Ni3AgCu2Al2 (Pmmm) by HSE06 hybrid DFT -> formation energy from the elements -0.3 eV atom⁻¹
Sb2STe2 (P2/m), uniaxial strain ∥ [010]: +2%, transverse dimensions constant by HSE06+D3 -> calculated band gap 0.5 eV
AsS (P-3m1) by DFT-LDA (remark: doubtful: the gap is so narrow that the bands may be crossed or inverted) -> calculated min. direct gap 0.076 eV
vanadium(II) oxide (R-3m), initialized in the R-3m phase by r2SCAN meta-GGA (remark: doubtful) -> cell length c 8.629 Å
CoPt2Cu2 (P-3m1) by r2SCAN meta-GGA -> cell volume per atom 13 Å^3/atom
In2Al2BP5 (Cm) by evGW0@r2SCAN -> calculated min. direct gap 1.615 eV
PbZrO3 (Amm2), +1.5% uniaxial strain along [001], other dimensions held by HSE06 hybrid DFT -> average distance from each atom to its closest neighbor 2.091 Å, shortest bond length from Zr to its first coordination sphere 2.012 Å, longest center-to-vertex distance in the Zr coordination polyhedron 2.250 Å
Mg2Pb5S5Se2 (Cm), uniaxially strained by -1% along [010] by r2SCAN meta-GGA -> cell volume per atom 25 Å^3/atom